Computed values

1. bare Pt(111) substrate, ordered monolayer of the phosphonic acid C11H25O4P (R-PO(OH)2 → RPO3H* + ½ H2, R = 11-hydroxyundecyl), 2-molecule cell, 4.28 molecules/nm²: optB88-vdW on rev-vdW-DF2 geometries (remark: not checked against measurements; noisy by about 0.05 eV) WF of the uncoated surface 6.00 eV